Computed values

| Formula | Space group | Case | Functional | Result |
|---|---|---|---|---|
| cubic Si | Fd-3m, #227 | Rh substituting for Si at an undissociated screw dislocation, Burgers vector 1/2⟨110⟩, line along ⟨110⟩, core structure: glide set, reconstructed with a double period, one defect per 15.4 Å of line | r2SCAN | distance from Rh to its nearest atom (in the bulk, charge +1) 2.33 Å; Löwdin charge of Rh (in the bulk, charge +1) 0.17 e |
| cubic Ag | Fm-3m, #225 | rhodium replacing silver at the pure edge (1/2)⟨110⟩ dislocation, b = 1/2⟨110⟩, line direction ⟨112⟩, slip plane (111), defect spacing of 9.9 Å along the line | PBEsol | distance from Rh to its nearest atom (at the core) 2.76 Å; Löwdin charge of Rh (at the core) -0.34 e; distance of its best site from the core's centre 6.4 Å; excess Voronoi volume of its best site in the clean core -2.1 % |